Computed values

ordered Hf0.5Zr0.5O2 in Pc, H interstitial paired with W on the Hf site, polar orthorhombic phase, Hf and Zr in alternate (001) planes, charge -2, spin 1/2, about C1 symmetry, nucleus: Zr with 7 O at 2.03 to 2.35 Å, 3.76 Å from the atom with the most spin | PBEsol on HSE06 geometries (remark: hardly checked against measurements for such a metal; the isotropic part lacks core polarization) | Zr-91 spin-dipolar hyperfine constant A_dip (A∥ = A_iso + 2A_dip) -0.82 MHz
SiH2I2* → SiH2I* + I* on Br-precovered, Si-terminated NbSi2(10-12) (6.5 Br/nm²), slab cell with a surface area of 1.53 nm² | harmonic transition-state theory on r²SCAN+rVV10//rev-vdW-DF2 (remark: the same calculation in rev-vdW-DF2 missed its lab check on clean surfaces' barriers; the surface itself rearranges; the layer rearranges into a higher form than its reference, and a lower one may exist; the barrier may be too low, as DFT didn't follow the whole path) | log10 k_fwd (s⁻¹) at 200 °C -7.1 | log10 k_fwd (s⁻¹) at 300 °C -3.8 | log10 k_fwd (s⁻¹) at 400 °C -1.4 | 300 °C reverse rate constant per site at unit coverages, log10(k/s⁻¹) 1.0 | log10 of the reactive sticking coefficient at 300 °C, neglecting site blocking by the layer -16.9
Zr2Al2O7 glass, reaction Zr-O + NH3 → Zr-NH2 + H-O of one molecule with one Zr-O bond, one typical site with d(Zr–O) = 2.17 Å, CN(attacked Zr) = 7 O, CN(leaving O) = 1 Al + 2 Zr, angles at O = 97° and 107° to this bond | r²SCAN+rVV10 (remark: barely checked against measurements; a learned potential made the glass; other bonds change too; probably about 0.2 eV too low, to judge by coupled cluster on molecules; the search is unsure in glasses with a metal; includes the molecule's move from another atom, where it may react more easily; the attacked bond doesn't fully break) | ΔE‡ relative to the molecule's lowest minimum beside the bond 2.11 eV
the reaction Al(CH3CH(CH2)CH3)3F* → Al(CH3CH(CH2)CH3)3* + F* on Al/Ru-terminated RuAl(110) | r²SCAN+rVV10//rev-vdW-DF2 (remark: the same calculation in rev-vdW-DF2 missed its lab check; the slab's lower magnetic state isn't used) | barrier height from the adsorbed reactant to the transition state 0.39 eV
β-gallium oxide in C2/m, Ge on the Ga site paired with Fe on the Ga site, charge +1, spin 5/2, on the Ga site with 4 O at a mean 1.84 Å and the Ga site with 6 O at a mean 2.00 Å, about C1 symmetry, nucleus: Ga with 4 O at 1.83 to 1.86 Å, 3.28 Å from the atom with the most spin | DFT-HSE06 (remark: the isotropic part lacks core polarization) | Fermi contact term for ⁶⁹Ga 5.15 MHz | Ga-69 dipolar hyperfine constant A_dip (A∥ = A_iso + 2A_dip) 0.81 MHz
a-SiOₓ (x = 1.75, Si40O70 model), reaction Si-Si + H2 → Si-H + H-Si of one molecule with one Si-Si bond, at a 2.37 Å bond chosen for low transition-state and product energies, attacked Si: 3 O + 1 Si, leaving Si: 3 O + 1 Si at 107°, 110° and 112° to the bond | PBE0-D3(BJ) on r²SCAN+rVV10 geometries (remark: the same calculation in r2SCAN+rVV10 missed its lab check on reaction energies; the glass is a bond-switching model) | ΔEr with respect to the isolated gas molecule and the empty glass host (exothermic if < 0) -0.16 eV
TeO2 glass, reaction Te-O + NH3 → Te-NH2 + H-O of one molecule with one Te-O bond, post-reaction structure for a 1.99 Å scissile bond chosen as representative, where the attacked tellurium had 4 O ligands and the leaving oxygen bound 2 Te at 123° to the bond | r²SCAN+rVV10 (remark: a learned potential made the glass; other bonds change too; the attacked bond doesn't fully break) | interatomic distance from the attacked Te center to the leaving-group O 2.16 angstrom | Te(attacked)–N(molecule) distance 2.10 angstrom | distance between the attacking molecule's nitrogen and the transferring hydrogen 3.29 angstrom | distance between the leaving-group oxygen and the transferring hydrogen 1.04 angstrom
the aqueous cleavage of the Ti-O bond of Ti(OH)2F-OTi(OH)3 (a cluster model of TiO2) by F⁻, 3 further explicit waters, etchant at 1 mol/L, a path on which the metal first binds the new group | LC-ωPBE-D3(BJ)/SMD//B3LYP-D4 (remark: this method missed its lab check; includes the metal's uptake of water; the metal may hold too few waters; forms with a further bridge, which can be much lower, were left out) | relative Gibbs energy of the pre-reactive complex (25 °C, separated reactants as zero) 6.5 kJ mol⁻¹ | Gibbs free energy of the first transition state (Ti-F bond formation) relative to the separated reactants at 25 °C 20.6 kJ mol⁻¹ | free energy of intermediate 2, with the bond unbroken and a new non-aqua ligand on the metal centre, relative to the isolated reactants at 25 °C -15.0 kJ mol⁻¹
gaseous Se(tBu)2, name: bis(tert-butyl)selenium | CCSD(T)//ωB97X-D3(BJ) (remark: not checked against measurements) | adiabatic IP 7.76 eV
amorphous In-Ga oxide (In:Ga = 1:5), Ga atom (neighbours O at 1.90, 1.91 and 1.93 Å; H at 1.54 Å; nearest metal Ga at 2.86 Å; 1.54 Å from the defect) at interstitial H (charge -1; as H on metal; nearest metals Ga at 1.5 Å, Ga at 3.0 Å, Ga at 3.0 Å, Ga at 3.2 Å and Ga at 3.3 Å) | DFT-r2SCAN (remark: not checked against measurements; a learned potential made the glass; usually not the lowest form at this charge; without the cell's charged background, about 0.2 eV higher per unit of positive charge; with the core hole its sign may differ) | Ga 1s BE shift (initial state only) vs. mean Ga BE of the defect-free film -0.13 eV | Ga 1s binding energy shift in the initial-state approximation, relative to the same atom without the defect -0.68 eV
monolayer CuBiP2Se6 with a CuInP2S6-type structure, antipolar form, alternate rows of cells reversed, at the polar phase's lattice | r²SCAN+rVV10 (remark: not checked against measurements) | energy relative to the polar phase -30.9 meV per 10-atom cell
crystalline SrF2 in Fm-3m, etch reaction SrF2(s) + NH3(g) → SrF(NH2)(g) + HF(g) | rev-vdW-DF2//r²SCAN+rVV10 (remark: only r2SCAN+rVV10 has a lab check's verdict) | ΔE_overall per atom removed 5.84 eV
S diffusion along the Σ7 (21-30)[0001] symmetric tilt grain boundary in hcp Ru | DFT-PBEsol (remark: the same calculation in r2SCAN missed its lab check; may depend on the cell's width) | S interstitial/interstitialcy migration energy, [4-510] direction 3.36 eV
fluorinated wurtzite ZnO(10-10), with 11.9 F per nm², Xe atom (in FXe; bonded to F, and to O of the surface) of reacted XeF2 (split into FXe (on O) and F (on Zn)), coverage 0.75 per nm² | PBEsol ΔSCF on r²SCAN+rVV10 geometries (remark: not checked against measurements; the surface is metastable, as it has a lower form; other products may be lower; less sure, as electrons probably drifted into a level that the hole pulls down) | xenon 3d5/2 core-electron binding energy shift (ΔCEBE) from Xe bonded to 2 F in gaseous XeF2 -1.71 eV
palladium silicide in P-62m, Ru diffusion by exchange with a vacancy, Pd-site substitutional–vacancy pair, vacancy also on the Pd site | PBEsol on r²SCAN geometries (remark: not checked against measurements) | vacancy–solute binding energy, positive for attraction 0.13 eV
the reaction Hf(NH)I3* → Hf(NH)I2* + I* on Hf/N-terminated HfN(100) | r²SCAN+rVV10//rev-vdW-DF2 (remark: the same calculation in rev-vdW-DF2 missed its lab check) | barrier height from the adsorbed reactant to the transition state 0.66 eV
monoclinic HfO2 in P21/c, C on O's site next to Ti on Hf's site, charge -1, spin 1/2, on the O site with 4 Hf at a mean 2.20 Å, about C1 symmetry, nucleus: O with 3 Hf at 2.09 to 2.22 Å and 1 Ti at 2.36 Å, 2.64 Å from the atom with the most spin | PBEsol on HSE06 geometries (remark: this charge is never the stable one) | ¹⁷O A_iso -13.4 MHz | ¹⁷O anisotropic HFCC A_aniso (A∥ = A_iso + 2A_aniso) -4.47 MHz | ¹⁷O quadrupole coupling constant -1.16 MHz | net unpaired spin inside the atomic Voronoi polyhedron 0.030 electrons
amorphous SnO2 containing an H_i defect, q = +1, O–H group with O–Sn = 2.12, 2.32, 2.43 Å and H···O = 2.31 Å to the next O | DFT-r2SCAN (remark: a learned potential made the glass; this method's wavenumbers just missed their lab check) | harmonic ν(O-H) 3576 cm^-1 | d(O–H) 0.976 angstrom | Bader charge on H 0.61 e
H-terminated Ge(110) (one H per top Ge) with 4.4 O per nm² adsorbed, reaction 1/2 O2(g) → O(surface), 1.36 nm² slab cell | RPBE//r²SCAN+rVV10 (remark: r2SCAN+rVV10 missed its lab check on metals) | mean energy change of the reaction on going from zero to this coverage -2.41 eV | coverage-averaged reaction energy, 1.5 nm⁻² → this coverage -2.44 eV
wurtzite aluminum nitride, Au on the Al site, charge +2, spin 1, about C3v symmetry, nucleus: Au with 4 N at 2.07 to 2.10 Å, part of the defect, 2.09 Å from the atom with the most spin | DFT-HSE06 (remark: transition-metal guests' couplings missed their lab check; the orbital term is left out, and may be large) | isotropic hyperfine parameter a for ¹⁹⁷Au -99.6 MHz | ¹⁹⁷Au anisotropic hyperfine coupling b (A∥ = a + 2b) -14.5 MHz
amorphous In-Zn oxide (In:Zn = 2:1), In atom (bonded to 5 O; 3.19 Å from the defect) at interstitial H (charge -1; as a hydroxyl; nearest metals Zn at 2.4 Å, In at 2.8 Å, In at 2.9 Å, In at 3.0 Å and In at 3.1 Å) | LAK on r²SCAN geometries (remark: such values missed their lab check, which had only other elements; a learned potential made the glass; metals trap two of the electrons, and in HSE06 such forms are almost never as stable as charge +1) | ¹¹⁵In quadrupole coupling C_Q (eQV_zz/h) 120 MHz
reaction H2O* + O* → 2 OH* on Ir(211) precovered with 9.1 O per nm², slab cell with a surface area of 1.09 nm² | optB88-vdW//rev-vdW-DF2 (remark: the same calculation in rev-vdW-DF2 missed its lab check on clean surfaces' barriers; the layer rearranges into a higher form than its reference, and a lower one may exist; the layer has a lower arrangement that the search missed; the search may have missed a lower arrangement of the layer) | transition-state energy relative to the separately adsorbed reactants 0.33 eV | reverse activation energy relative to the separately adsorbed products 0.29 eV
surface step Si3H8(ads) → SiH3SiH2(ads) + SiH3(ads) on Ni/Si-terminated NiSi(111) with a preadsorbed Cp coverage of 1.9 nm⁻², slab cell with a surface area of 1.54 nm² | r²SCAN+rVV10//rev-vdW-DF2 (remark: the same calculation in rev-vdW-DF2 missed its lab check on clean surfaces' barriers) | barrier height from the adsorbed reactant to the transition state 0.67 eV | reverse activation energy relative to the separately adsorbed products 2.36 eV | ETS − E(gas-phase reactant) 0.09 eV
ZrN(100) slab, initially bare, with I surface coverage of 9.5 atoms per square nanometre, reaction 1/2 I2(g) → I(surface), 0.84 nm² slab cell | rev-vdW-DF2//r²SCAN+rVV10 (remark: not checked against measurements) | mean energy change of the reaction on going from zero to this coverage -1.33 eV | coverage-averaged reaction energy, 7.2 nm⁻² → this coverage 0.11 eV